Computed values

crystal; system; theory; minimum adsorbate–surface C–Rh distance [Å]; minimum adsorbate–surface H–Rh distance [Å]; r_max(C–H), adsorbate-internal bonds [Å]
CH2 on Rh(111) in the presence of preadsorbed Cp (1.9 × 10¹⁴ cm⁻²); in-plane cell area 1.57 nm²; rev-vdW-DF2; 2.02; 1.80; 1.21